At the DFT-HSE06 level, the (001) facet of ordered PbSe0.8Te0.2 (space group I4/mmm) (15.4 Å slab) shows an average distance from each atom to its closest neighbor of 2.933 Å, a film thickness (nucleus to nucleus) of 12.45 Å and a minimum interatomic distance of 2.878 Å.
According to DFT-r2SCAN, the (010) facet of Hf3NbCN2 (space group Imm2) (9.0 Å slab) has an average distance from each atom to its closest neighbor of 2.176 Å, a film thickness (nucleus to nucleus) of 7.090 Å and a minimum interatomic distance of 2.095 Å.
According to DFT-r2SCAN, the (110) facet of Nb3W2Mo (space group P4mm) (6.8 Å slab) has an average distance from each atom to its closest neighbor of 2.717 Å, a film thickness (nucleus to nucleus) of 4.684 Å and a minimum interatomic distance of 2.642 Å.
At the DFT-r2SCAN level, the (001) surface of ZrTiSn (space group I4/mmm) (7.8 Å film) shows an average distance from each atom to its closest neighbor of 2.863 Å, a film thickness (nucleus to nucleus) of 4.825 Å and a minimum interatomic distance of 2.858 Å.
At the DFT-r2SCAN level, the (101) facet of Pt2Ni3 (space group I4/mmm) (10.6 Å slab) shows an average distance from each atom to its closest neighbor of 2.437 Å, a film thickness (nucleus to nucleus) of 9.623 Å and a minimum interatomic distance of 2.343 Å.
At the DFT-r2SCAN level, the (100) facet of vanadium monoxide (VO) (space group P4/nmm) (9.8 Å slab) shows an average distance from each atom to its closest neighbor of 1.960 Å, a film thickness (nucleus to nucleus) of 8.852 Å and a minimum interatomic distance of 1.883 Å.
At the r2SCAN+D3(BJ) level, a sheet of Bi2Sb2S3Te3 (space group Pm) (2 layers) shows an average distance from each atom to its closest neighbor of 2.788 Å, a thickness between the outermost atoms of 17.74 Å and a mean interlayer spacing ⟨d⟩ of 10.21 Å.
At the DFT-HSE06 level, the (010) facet of ordered In0.4Ga0.6P0.8As0.2 (space group Cm) (8.0 Å slab) shows an average distance from each atom to its closest neighbor of 2.392 Å, a film thickness (nucleus to nucleus) of 6.808 Å and a minimum interatomic distance of 2.325 Å.
At the DFT-r2SCAN level, the (110) facet of HfTaC2 (space group P4/nmm) (9.0 Å slab) shows an average distance from each atom to its closest neighbor of 2.177 Å, a film thickness (nucleus to nucleus) of 6.978 Å and a minimum interatomic distance of 2.046 Å.
At the DFT-PBEsol level, a (100)-oriented film of HfZrCoAs (around 10 Å in thickness, indices relative to the ordered structure's axes, outermost As exchanged for P) shows an average distance from each atom to its closest neighbor of 2.474 Å, a thickness between the outermost atoms of 8.147 Å and a nearest-neighbour separation between a substitutional atom and the host film of 2.277 Å.
At the DFT-r2SCAN level, the (110) facet of Ta2S3 (space group P21/m) (5.7 Å slab) shows an average distance from each atom to its closest neighbor of 2.431 Å, a film thickness (nucleus to nucleus) of 4.935 Å and a minimum interatomic distance of 2.362 Å.
At the DFT-HSE06 level, the (100) facet of KTlS (space group P21/m) (22.2 Å slab) shows an average distance from each atom to its closest neighbor of 2.927 Å, a film thickness (nucleus to nucleus) of 20.17 Å and a minimum interatomic distance of 2.779 Å.